DFT results

formula & case & theory & remark & minimum log10 ratio of the uptake rate on Ru(0001) to that on SiOCH at 150 °C & upper limit of log10 of the uptake rate on Ru(0001) over that on SiOCH at 150 °C \\
\hline
adsorbate-free Ru(0001) against model SiOCH (methylated a-SiO$_{2}$, 2.8 Si-bound CH$_{3}$ and 1.4 OH per square nanometre) & initial uptake of bis(ethylcyclopentadienyl)ruthenium after the inhibitor bis(dimethylamino)dimethylsilane (100 Pa; a layer with a one-molecule gap in each cell wherever it stays, which leaves SiOCH with none), precursor pressure at the surface 10 Pa & transition-state theory on r²SCAN+rVV10 (no better than guessing on published processes) & this method missed its lab check on sticking probabilities; first steps on ideal surfaces, not a film's selectivity; one patch of a glass that a learned potential made; the limits are for a further step that takes 1 s or no time; the slab may have a lower form; this approach missed its lab check on selectivity; uptake on Ru(0001) may be too high; uptake on SiOCH may be too high & 18.8 & 22.8 \\